Computed values

We ran PBE0-D3(BJ)//ωB97X-D3(BJ) on the capture of a free electron by vapor-phase TeO(OH) with dissociation to TeO⁻ + OH (remark: not checked against measurements) and found that its thermochemical threshold at 0 K is 0.98 eV.

We ran RPBE on Al replacing Co in fluorite-type CoSi2 (remark: not checked against measurements) and found that its diagonal component of the isotropic elastic dipole tensor, P_11 = P_22 = P_33 (positive for lattice expansion) is 11.8 eV.